First-principles data

Within r2SCAN with HSE06 band edges, N on O's site in BaSiO3 in R-3m (site 9e at 0.5 0 0) is found to have a (0/1+) defect level above the top of the valence band of 1.10 eV, a (0/1+) defect level below the bottom of the conduction band of 4.21 eV, a (1−/0) defect level above the top of the valence band of 1.80 eV and a (1−/0) defect level below the bottom of the conduction band of 3.51 eV.
Within HSE, La on the Ga site in orthorhombic GaLa3O6 in Cmc21, No. 36 is found to have a (0/1+) defect level above the top of the valence band of 0.80 eV, a (0/1+) defect level below the bottom of the conduction band of 4.68 eV, a (2−/0) defect level above the top of the valence band of 4.60 eV, a (2−/0) defect level below the bottom of the conduction band of 0.88 eV, a (4−/2−) defect level above the top of the valence band of 4.73 eV and a (4−/2−) defect level below the bottom of the conduction band of 0.75 eV.